With r²SCAN ΔSCF, we obtain for the C-C pair (C_Al–C_O) in sapphire (alumina) (charge -3, atom: Al with 6 O at 1.83 to 2.29 Å and 1 C at 2.06 Å, 2.1 Å from the defect) (remark: such values missed their lab check, which had only other elements) an Al 2p binding energy shift with respect to the pristine bulk of -0.92 eV, an Al 2p initial-state CLS vs. defect-free bulk of -0.76 eV and a final-state contribution to the Al 2p core-level shift relative to the perfect crystal of -0.16 eV.
Calculations on the Al-Hf pair (Al_Ga–Hf_In) in IGZO in No. 10 (Ga and Zn ordered in rows, charge +1, on the In site with 6 O at 2.17 to 2.23 Å, atom: Al with 5 O at 1.81 to 2.00 Å, part of the defect) with HSE06 ΔSCF on r²SCAN geometries (remark: such values missed their lab check, which had only other elements) yield a ΔEB(Al 2p) relative to Al_Ga (q = 0) of 0.40 eV.
With r²SCAN ΔSCF, we obtain for a Ga atom occupying an Al lattice site (Ga_Al) in wurtzite aluminum nitride in No. 186 (charge 0, atom: Al with 4 N at 1.88 to 1.90 Å, 3.1 Å from the defect) (remark: such values missed their lab check, which had only other elements) an Al 2p binding energy shift with respect to the pristine bulk of -0.03 eV, an Al 2p initial-state CLS vs. defect-free bulk of -0.03 eV and a final-state contribution to the Al 2p core-level shift relative to the perfect crystal of 0.00 eV.
Calculations on an Al atom (bonded to 4 O at 1.71 to 1.72 Å; 2.2 Å from the defect's centre; 1.5 Å into the amorphous Al2O3 from the interface) at an O vacancy (charge +2; 1.9 Å into the amorphous Al2O3 from the interface) in a stack of amorphous HfO₂ film on amorphous Al₂O₃ with r²SCAN ΔSCF on HSE06 geometries (remark: atoms' shifts narrowly missed their lab check; one small model of the interface; includes a wider rearrangement of the stack; the frozen core made Al's shifts 12% off in test molecules) yield an Al 2p core-level shift relative to the same atom in the defect-free structure of 0.28 eV.